Sr2PtGe3 [No. 25]; DFT (r2SCAN); average vacancy-set energy 1.25 eV
C15b ZrNi5; DFT (r2SCAN); average vacancy-set energy 1.98 eV
CaRu2Ge2 [No. 70]; DFT (r2SCAN); average vacancy-set energy 2.40 eV
La2Nb3Si4 [No. 62]; DFT (r2SCAN); average vacancy-set energy 2.33 eV
Th2Tc3CoSi4 [No. 72]; DFT (r2SCAN); average vacancy-set energy 2.59 eV
HoBeGe [No. 194]; DFT (r2SCAN); average vacancy-set energy 2.46 eV
Ca3Cd8 [Immm]; DFT (r2SCAN); average vacancy-set energy 0.94 eV
TaCoAl [No. 74]; DFT (r2SCAN); average vacancy-set energy 2.81 eV